Calculated properties

α-cristobalite SiO2(101) with 4.9 single silanols per nm², band of the O-H stretch of OH bonded to Si (one mode per cell) at the reacting site after the step O-HfBr3* + H → O-HfBr2* + HBr (earlier: HfBr4 binds at O-H and loses Br as HBr), 1.6 nm² cell by PBEsol (remark: such values missed their lab check in r2SCAN+rVV10; the product may have lower forms) => harmonic wavenumber 3704 cm-1